Simulation summary

We ran r2SCAN meta-GGA on interstitial W at the Lomer edge dislocation in elemental silicon (Si) (space group Fd-3m, cubic) (Burgers vector 1/2⟨110⟩, line along ⟨110⟩, glide plane (001), core structure: 5/7 ring, one defect per 15.4 Å of line) (remark: the crystal between the cell's cores is strongly sheared) and found that its d_NN(W), bulk, q = 0 is 2.44 angstrom, its Löwdin charge of W in the bulk, charge state 0 is 0.04 e and its ΔV_rel (bulk, q = 0) is 2.5 Å3.